First-principles data

We ran HISS on O vacancy with 2 added H atoms near the amorphous HfO2/amorphous SiO2 interface (2.7 Å from interface 1 on the amorphous HfO2 side) (remark: one site in one model; includes a wider rearrangement of the stack; a lower structure may be missing; not checked against measurements) and found that its total binding energy with respect to 2 isolated H atoms (positive = stable), with the charge state held at +2 is 4.91 eV and its energy released on binding 2 free H atoms, for EF at mid-gap of amorphous HfO2 is 4.91 eV. We ran HSE06 hybrid DFT on an O vacancy with added 2 H near the interface of amorphous SiO2 on amorphous InGaZnO4 (6.3 Å into the amorphous InGaZnO4 from interface 2) (remark: one site in one model; an unsure charge correction; a lower structure may be missing; the passivant doesn't stay bonded at the defect; includes a wider rearrangement of the stack; its depth differs with its charge; not checked against measurements) and found that its −ΔE for the capture of 2 free H atoms, EF at the VBM of a-InGaZnO4 is 10.81 eV, its energy released on binding 2 free H atoms, for EF at mid-gap of amorphous InGaZnO4 is 8.18 eV and its binding energy of 2 H relative to free atoms (positive = bound), with the Fermi level at the conduction band minimum of amorphous InGaZnO4 is 5.56 eV.